Simulation summary

Within r²SCAN+rVV10, the reaction C6H12BO3* + H* → C6H13BO3 at a full inhibitor layer of pinacolborane (bound by HBpin + H* → BC6H12O2* + H2; 3.3 per nm²) on amorphous HfO2 surface with an OH density of 6.7 nm⁻² (1.19 nm² cell) (remark: one patch of a glass that a learned potential made) is found to have a Bader charge of the reacting Hf atom at the transition state of 2.72 e and a Bader charge of the reacting H atom at the transition state of 0.62 e.
Within r²SCAN+rVV10, the reaction HfCl4 → HfCl3* + Cl* at a full inhibitor layer of hexafluoroacetylacetone (enol) (bound by Hhfac → C5HO2F6* + ½ H2; 2.5 per nm²) on clean Ru(0001) surface (1.57 nm² cell) (remark: the inhibitors move aside, over an unknown barrier) is found to have a Bader charge of the reacting Hf atom at the transition state of 2.47 e and a Bader charge of the reacting Cl atom at the transition state of -0.54 e.